Computed values

| crystal | system | theory | remark | initial-state O 1s binding-energy shift (relative to its element's mean in the defect-free film) [eV] | initial-state O 1s binding-energy shift (relative to the same atom without the defect) [eV] |
|---|---|---|---|---|---|
| amorphous InGaZnO4 (cooled at 270 K/ps) | O atom (bonded to 2 In and 1 Zn; 3.49 Å from the defect) at an O vacancy (charge +2; the missing O was bonded to 1 In, 1 Ga and 2 Zn; nearest metals In at 2.4 Å, Zn at 2.4 Å, Ga at 2.6 Å, Zn at 3.0 Å and Zn at 3.2 Å) | r2SCAN meta-GGA | not checked against measurements; a learned potential made the glass; without the cell's charged background, about 0.2 eV higher per unit of positive charge; with the core hole its sign may differ | -0.09 | 0.29 |